orthorhombic tantalum(V) nitride, Au interstitial / DD-RSH-CAM (remark: this charge state isn't settled) / distance from the Au atom to its nearest neighbour, N (charge +3): 2.09 Å / distance from the Au atom to its nearest neighbour, N (charge +1): 2.11 Å